{"compound": "LiSrP", "space_group": "P63/mmc", "method": "DD-r2SCANH with spin-orbit coupling", "computed band gap [eV]": 2.4}
{"compound": "LiH", "space_group": "P63/mmc", "method": "r2SCAN+D4", "density [g/cm³]": 0.72, "energy above competing phases [meV/atom]": 27, "lab value": "LiH (Fm-3m): density 0.78 g/cm³ (288 to 293 K)"}
{"compound": "KMn2AuAs2", "space_group": "I4mm", "method": "HSE06", "computed band gap [eV]": 1.3}
{"compound": "LuVO4", "space_group": "I41/a", "system": "temperature: 300", "method": "Boltzmann equation in PET-MAD, on a structure that the potential relaxed and DFT didn't", "mean lattice thermal conductivity at 300 K by the Boltzmann equation in a learned potential [W/(m K)]": 5.44, "lattice thermal conductivity in its best direction at 300 K by the Boltzmann equation in a learned potential [W/(m K)]": 6.06, "lattice thermal conductivity in its worst direction at 300 K by the Boltzmann equation in a learned potential [W/(m K)]": 4.20, "ratio of the best direction's lattice thermal conductivity to the worst's at 300 K by the Boltzmann equation in a learned potential": 1.44, "mean lattice thermal conductivity with one isotope of each element at 300 K by the Boltzmann equation in a learned potential [W/(m K)]": 5.44, "mean width of the phonons, as a share of their frequency, at 300 K by the Boltzmann equation in a learned potential [%]": 2.1, "lab value": "LuVO4 (I41/amd): thermal conductivity 8 W/(m K) (single crystal, along c, undoped, approximate literature average)"}